Computed values

aqueous cleavage of the B-O bond of [B(OH)F2-OSiH3]⁻ (a cluster model of borosilicate glass) by HF, 3 extra explicit H2O, [etchant] = 1 M, dissociative mechanism | LC-ωPBE-D3(BJ)/SMD//B3LYP-D4 (remark: this method missed its lab check; no saddle was found, so a constrained structure stands in for it) | Gibbs energy of the second transition state relative to the separated reactants (B-F forms, 25 °C) 79.7 kJ/mol